First-principles data

compound  symmetry  theory  result
Li2PRh2  P4/mbm  r²SCAN  formation enthalpy -0.65 eV atom⁻¹
CaSnBi  Cmcm  r2SCAN+rVV10  Sn 5s orbital occupancy per atom 1.7; tin 5s band centre (filled states only, Fermi level at zero) -6.84 eV; Sn 5p orbital occupancy per atom 2.8; tin 5p band centre (filled states only, Fermi level at zero) -2.37 eV; Bi 6s orbital occupancy per atom 1.9; bismuth 6s band centre (filled states only, Fermi level at zero) -10.91 eV
Ir3La3Si  C2/m  r²SCAN  R at λ = 450 nm 53 %; R at λ = 550 nm 52 %; R at λ = 633 nm 53 %; R at λ = 650 nm 53 %
Cu3F6KO8P3  C2/c  r²SCAN  theoretical smallest direct gap 1.05 eV
CoFe4  I4/m  r²SCAN  plasma frequency ω_p 6.03 eV; √⟨v_F²⟩ 5.96 ×10⁵ m/s; ρ·λ 10.3 ×10⁻¹⁶ Ω m²; smallest principal plasma frequency 5.82 eV; max. plasma freq. 6.13 eV; resistivity–mean free path product along the best axis 9.56 ×10⁻¹⁶ Ω m²
AgBiPtS3  P212121  r²SCAN  mean Bader charge on silver atoms 0.43 e; mean Bader charge on bismuth atoms 1.28 e; mean Bader charge on platinum atoms 0.18 e; mean Bader charge on sulfur atoms -0.63 e
Co2Fe6N  I4/mmm  r²SCAN  L* 78; a* value 1; b* value 1; C* (CIELAB color) 2
NbZnAl2  P4/mmm  r²SCAN  ⟨V_Bader⟩(Nb) 19.1 Å3; ⟨V_Bader⟩(Zn) 16.4 Å3; ⟨V_Bader⟩(Al) 12.8 Å3
As4Co3La2Ni  P-4m2  r²SCAN  Ni NQCC (absolute value) 11.7 MHz; highest nuclear quadrupole resonance frequency of nickel 5.83 MHz
BaCaI6In2  R3  r2SCAN+rVV10  formation enthalpy -1.30 eV atom⁻¹
Ni3Ge  I4/mmm  r²SCAN  interband contribution to ε_2 at 0.5 eV 47; interband contribution to ε_2 at 0.75 eV 41; interband contribution to ε_2 at 1 eV 39; interband contribution to ε_2 at 1.25 eV 34; interband contribution to ε_2 at 1.5 eV 29; interband contribution to ε_2 at 2 eV 16
AlFe6Mn  Cmmm  r²SCAN  formation enthalpy -0.03 eV atom⁻¹
Tl2PbFeBr6  P-1  HSE06  theoretical smallest direct gap 3.50 eV; theoretical band gap with SOC 3.22 eV
Cs3GdO3  C2/m  r2SCAN+rVV10  m_h* at 16° from [101] 9.2 m0; b-axis hole mass m_h,b 11 m0; m_h* at 19° from [10−1] 13 m0
RbHg2F5  Cmcm  r²SCAN  CBM effective mass 0.53 m0
LaO19Ta7  P-6c2  r²SCAN  m*_DOS (electrons) 5.7 m0; effective density of states at the conduction band edge at room temperature 3.4e+20 cm^-3; energy separation to the next conduction band 0.00 eV; effective mass of holes 10 m0; density of states effective mass of holes 9.3 m0; valence band effective density of states N_v at room temperature 7.1e+20 cm^-3